With HSE06, we obtain for Ag₂SnSe₂Te (#36) (at 0.5 GPa) a theoretical band gap of 0.86 eV.
Calculations on Al₃Se₂S (#12) (C2/m order) with HSE06 yield a theoretical band gap of 0.00 eV.
With HSE06, we obtain for PuGe₃ (#123) a theoretical band gap of 0.00 eV.
With DSH, we obtain for C₂H₆Cl₅TaSe (#36) a theoretical band gap of 4.68 eV.
With GW (G0W0 from r2SCAN), we obtain for TlSr₂BiO₅ (#71) a theoretical band gap of 3.30 eV.
With PBEsol, we obtain for Fe₆Co₂MnNi (#99) (P4mm order with 0% unlike pairs) a theoretical band gap of 0.00 eV.
Calculations on C₆H₁₄N₂Te₁₀ (#2) with HSE06+D3(BJ) yield a theoretical band gap of 1.26 eV.
Calculations on VW₃Se₈ (#25) (-1.5% biaxial strain in the (010) plane) with TASK yield a theoretical band gap of 0.00 eV.
Experimentally, Cr2O3 (R-3c) has a band gap of 3.3 eV (mostly optical). Calculations on chromium(III) oxide (Cr₂O₃) (#71) (spins 120° spiral) with HSE06 yield a theoretical band gap of 3.63 eV.
Calculations on CsGeF₃ (#161) with PBEsol yield a theoretical band gap of 4.10 eV.
Calculations on Hf₃C₂Sb (#194) (-1.5% biaxial strain in the (0001) plane) with r2SCAN yield a theoretical band gap of 0.00 eV.
Calculations on KLaHf₂O₆ (#38) with r2SCAN yield a theoretical band gap of 4.11 eV.